Calculated properties

Task: estimate the DFT (r2SCAN) result for hexagonal CoIn2Zr6 in P-62m, No. 189.
Answer: states at the Fermi level 0.84 per eV per atom

Q: What does DFT (r2SCAN) give for tetragonal As2CaNi2 in P4/nmm, No. 129?
A: The states at the Fermi level is 0.57 per eV per atom.